Compound; Symmetry; Case; Functional; Remark; Result
V4SeTe7; P3m1; -; optB88-vdW; doubtful: it includes the strain energy of another functional's geometry; E_form -0.31 eV atom⁻¹
tetragonal Zr2CN; P4/mmm, No. 123; +3% uniaxial strain along [001], other dimensions held; DFT (PBE); -; lowest zone-center optical phonon frequency (negative if imaginary) 199.6 1/cm
HfZrO4; Pc; -; DFT (PBE); -; CBM effective mass 1.63 mₑ
tetragonal Nd2ZnTiO6; P4/mmm, No. 123; at 15 GPa; rigid-ion Morse (force field); -; mean atomic volume 11.4 Å³/atom